Pt2Pd2Sn, (100) film, about 9 Å thick ({100} on the underlying tetragonal axes), with Co for the outermost Pd by DFT-r2SCAN => calculated band gap 0.0 eV